Calculated properties

Within DFT-r2SCAN, GaLiPd3 (space group Cmcm, No. 63) is found to have an average Li Bader charge of 0.85 e, an average Pd Bader charge of -0.46 e and an average Ga Bader charge of 0.54 e.

Within DFT-r2SCAN, beta-DyAl3 (space group R-3m) is found to have an average Dy Bader charge of 1.13 e and an average Al Bader charge of -0.38 e.

Ba2Se6Tl2U (space group C2/m, No. 12) was studied in r2SCAN+rVV10, where its average Tl Bader charge equals 0.54 e, its average Ba Bader charge equals 1.45 e, its average U Bader charge equals 1.98 e and its average Se Bader charge equals -0.99 e.

Within r2SCAN+U, β-CrO4Sr2 is found to have an average Sr Bader charge of 1.62 e, an average Cr Bader charge of 1.92 e and an average O Bader charge of -1.29 e.

Within r2SCAN+rVV10, C18H14N2O2S2 (space group P21/c, No. 14) is found to have an average C Bader charge of 0.19 e, an average H Bader charge of 0.06 e, an average O Bader charge of -1.16 e, an average N Bader charge of -1.27 e and an average S Bader charge of 0.23 e.

Within DFT-r2SCAN, HfMnMo (space group Imma, No. 74) is found to have an average Hf Bader charge of 1.31 e, an average Mo Bader charge of -0.87 e and an average Mn Bader charge of -0.44 e.

Li4SrN2 (space group I41/amd) was studied in DFT-r2SCAN, where its average Li Bader charge equals 0.84 e, its average Sr Bader charge equals 1.36 e and its average N Bader charge equals -2.37 e.

Ba2O2S2Si (space group P21/m, No. 11) was studied in DFT-r2SCAN, where its average Ba Bader charge equals 1.56 e, its average Si Bader charge equals 3.03 e, its average O Bader charge equals -1.61 e and its average S Bader charge equals -1.47 e.

Within r2SCAN+rVV10, C6H5CuOS (space group P212121, No. 19) is found to have an average Cu Bader charge of 0.48 e, an average H Bader charge of 0.18 e, an average C Bader charge of 0.05 e, an average O Bader charge of -1.25 e and an average S Bader charge of -0.42 e.

Within DFT-r2SCAN, Cu6PdZn2 (space group Immm, No. 71) is found to have an average Pd Bader charge of -0.37 e, an average Cu Bader charge of -0.01 e and an average Zn Bader charge of 0.21 e.

Within DFT-r2SCAN, Nb5Zn (space group Cmmm, No. 65) is found to have an average Nb Bader charge of 0.15 e and an average Zn Bader charge of -0.73 e.

Within r2SCAN+U+rVV10, Rb2KMn3Br9 (space group R-3m) is found to have an average Rb Bader charge of 0.88 e, an average K Bader charge of 0.90 e, an average Mn Bader charge of 1.34 e and an average Br Bader charge of -0.74 e.

Within DFT-r2SCAN, In2NiSc5 (space group Pbam, No. 55) is found to have an average Sc Bader charge of 1.33 e, an average Ni Bader charge of -2.43 e and an average In Bader charge of -2.11 e.

Within r2SCAN+rVV10, C12H8O4 (space group P-1, No. 2) is found to have an average C Bader charge of 0.26 e, an average H Bader charge of 0.23 e and an average O Bader charge of -1.24 e.

Mg2Pd5Y (space group I4/mmm, No. 139) was studied in DFT-r2SCAN, where its average Y Bader charge equals 1.75 e, its average Mg Bader charge equals 1.58 e and its average Pd Bader charge equals -0.98 e.

Within DFT-r2SCAN, Mg4Pd3Rh (space group R-3m, No. 166) is found to have an average Mg Bader charge of 1.58 e, an average Rh Bader charge of -1.74 e and an average Pd Bader charge of -1.53 e.

YNi3Si3 (space group I4/mmm) was studied in DFT-r2SCAN, where its average Y Bader charge equals 1.74 e, its average Ni Bader charge equals -0.70 e and its average Si Bader charge equals 0.12 e.

Al4Au2SiY (space group P4/nmm, No. 129) was studied in DFT-r2SCAN, where its average Y Bader charge equals 1.75 e, its average Au Bader charge equals -3.46 e, its average Al Bader charge equals 1.81 e and its average Si Bader charge equals -2.08 e.

C6H14Cl5MoN2O2 (space group P-1, No. 2) was studied in r2SCAN+rVV10, where its average N Bader charge equals -1.30 e, its average H Bader charge equals 0.10 e, its average Mo Bader charge equals 2.29 e, its average C Bader charge equals 0.58 e, its average O Bader charge equals -1.03 e and its average Cl Bader charge equals -0.50 e.

I6MoO18Rb2 (space group R-3, No. 148) was studied in DFT-r2SCAN, where its average Rb Bader charge equals 0.90 e, its average Mo Bader charge equals 2.42 e, its average I Bader charge equals 2.68 e and its average O Bader charge equals -1.13 e.

RbSmO2 (space group R-3m) was studied in DFT-r2SCAN, where its average Rb Bader charge equals 0.80 e, its average Sm Bader charge equals 2.11 e and its average O Bader charge equals -1.46 e.

Within DFT-r2SCAN, Co2In5Zn (space group P42/m, No. 84) is found to have an average Co Bader charge of -0.50 e, an average Zn Bader charge of 0.02 e and an average In Bader charge of 0.20 e.

Au3Ca8Pt2 (space group Cmmm, No. 65) was studied in DFT-r2SCAN, where its average Ca Bader charge equals 1.31 e, its average Pt Bader charge equals -2.49 e and its average Au Bader charge equals -1.83 e.

MnSc3O7 (space group P21) was studied in r2SCAN+U, where its average Mn Bader charge equals 2.04 e, its average Sc Bader charge equals 2.12 e and its average O Bader charge equals -1.20 e.